DFT (r2SCAN) run on cadmium titanium nitride (CdTiN₂) (space group No. 166) finished: hole mass (harmonic mean over directions) = 0.341 m_e
DFT (PBEsol) run on hafnium zirconium tin oxide (HfZr₂SnO₈) (space group No. 111) (remark: doubtful: two programs disagree under PBEsol) finished: hole mass (harmonic mean over directions) = 3.669 m_e
PBEsol+U run on MgCu₂SiTe₃Se (space group No. 8) finished: hole mass (harmonic mean over directions) = 0.271 m_e
DFT (r2SCAN) run on sodium copper sulfide (NaCuS) (space group No. 194) finished: hole mass (harmonic mean over directions) = 0.293 m_e
DFT-LDA run on HgTl2Cl2 (space group I4/mmm) finished: hole mass (harmonic mean over directions) = 2.051 m_e
TM run on potassium palladium hydride (K₂PdH₂) (space group No. 139) finished: hole mass (harmonic mean over directions) = 1.057 m_e
MS0 run on VNO (space group No. 109) finished: hole mass (harmonic mean over directions) = 0.359 m_e
DFT (r2SCAN) run on SbScF₆ (space group No. 148) finished: hole mass (harmonic mean over directions) = 1.070 m_e